Simulation summary

Ag$_{2}$Sn$_{2}$Sr (I4/mmm) was studied in r2SCAN meta-GGA, where its ⟨ε$_{2}$^inter⟩ (800–2500 nm) equals 12. MgPd8Sn2 (Immm) was studied in r2SCAN meta-GGA, where its ⟨ε$_{2}$^inter⟩ (800–2500 nm) equals 34. Co$_{2}$IrNb$_{2}$ (P4/mbm) was studied in r2SCAN meta-GGA, where its ⟨ε$_{2}$^inter⟩ (800–2500 nm) equals 39. Within r2SCAN meta-GGA, Au$_{9}$BaCu$_{2}$ (I4$_{1}$/amd) is found to have a ⟨ε$_{2}$^inter⟩ (800–2500 nm) of 53. NiRu2Ir3 (C2/m) was studied in r2SCAN meta-GGA, where its ⟨ε$_{2}$^inter⟩ (800–2500 nm) equals 114. AsPSn$_{2}$ (Amm2) was studied in r2SCAN meta-GGA, where its ⟨ε$_{2}$^inter⟩ (800–2500 nm) equals 1.7. Within r2SCAN meta-GGA, TaW$_{3}$ (R$\bar{3}$m) is found to have a ⟨ε$_{2}$^inter⟩ (800–2500 nm) of 34. Within r2SCAN meta-GGA, NbIr2Zn (I4/mmm) is found to have a ⟨ε$_{2}$^inter⟩ (800–2500 nm) of 12. Within r2SCAN+rVV10, InSb$_{2}$Sn (R$\bar{3}$m) is found to have a ⟨ε$_{2}$^inter⟩ (800–2500 nm) of 34. Cu$_{2}$Ge$_{3}$Sc$_{2}$ (Cmcm) was studied in r2SCAN meta-GGA, where its ⟨ε$_{2}$^inter⟩ (800–2500 nm) equals 27. Within r2SCAN meta-GGA, Y2AlSiC (P21/m) is found to have a ⟨ε$_{2}$^inter⟩ (800–2500 nm) of 13. Within r2SCAN meta-GGA, CuGa$_{4}$Rh$_{5}$ (P4/mmm) is found to have a ⟨ε$_{2}$^inter⟩ (800–2500 nm) of 28. As$_{3}$Ca$_{2}$Pd$_{4}$Sb (P$\bar{4}$m2) was studied in r2SCAN meta-GGA, where its ⟨ε$_{2}$^inter⟩ (800–2500 nm) equals 37. BaPtSr (C2/m) was studied in r2SCAN+rVV10, where its ⟨ε$_{2}$^inter⟩ (800–2500 nm) equals 20. Al$_{3}$MnPd$_{2}$Ti$_{3}$ (P$\bar{6}$2m) was studied in r2SCAN meta-GGA, where its ⟨ε$_{2}$^inter⟩ (800–2500 nm) equals 32. Pd9Zn2Bi (P4/mmm) was studied in r2SCAN meta-GGA, where its ⟨ε$_{2}$^inter⟩ (800–2500 nm) equals 46. AcOs$_{2}$Si$_{2}$ (I4/mmm) was studied in r2SCAN meta-GGA, where its ⟨ε$_{2}$^inter⟩ (800–2500 nm) equals 20. Cu$_{2}$Pd$_{3}$Zn (P$\bar{3}$m1) was studied in r2SCAN meta-GGA, where its ⟨ε$_{2}$^inter⟩ (800–2500 nm) equals 26. GaGe$_{2}$Ta$_{5}$ (I4/mcm) was studied in r2SCAN meta-GGA, where its ⟨ε$_{2}$^inter⟩ (800–2500 nm) equals 42. AlCu$_{3}$Ge$_{4}$La$_{2}$ (P$\bar{4}$m2) was studied in r2SCAN meta-GGA, where its ⟨ε$_{2}$^inter⟩ (800–2500 nm) equals 31. CuIn3Ga3Ge2 (P-62m) was studied in r2SCAN meta-GGA, where its ⟨ε$_{2}$^inter⟩ (800–2500 nm) equals 96. BaLaPt$_{2}$ (P4/mmm) was studied in r2SCAN meta-GGA, where its ⟨ε$_{2}$^inter⟩ (800–2500 nm) equals 9.3. Within r2SCAN meta-GGA, Cu$_{4}$Si$_{2}$Sn$_{2}$Y$_{3}$ (Immm) is found to have a ⟨ε$_{2}$^inter⟩ (800–2500 nm) of 22. Within r2SCAN meta-GGA, In$_{3}$Pd$_{12}$Zr (P4/mmm) is found to have a ⟨ε$_{2}$^inter⟩ (800–2500 nm) of 34.